GFN1-xTB (tight binding) predicts that Al1 As1 Ga1 P1 in #25 (under 3 GPa) has an average volume per atom of 21.3 Å³ per atom.
PET-MAD-S 1.6 (machine-learned potential) predicts that Cd1 Na1 P1 in #186 (remark: without LO-TO splitting) has a highest-frequency Γ mode without LO–TO splitting of 267 1/cm.
DFT (PBE) gives Co3 Fe1 in #65 (ε = +2.25% along [001], all other strain components zero) a net magnetic moment μ of 1.86 μ_B/atom.
GW (G0W0 from PBE) gives rutile TiO2 in P42/mnm a theoretical band gap of 3.14 eV. In the lab, it shows a band gap of 3.0 eV (rutile).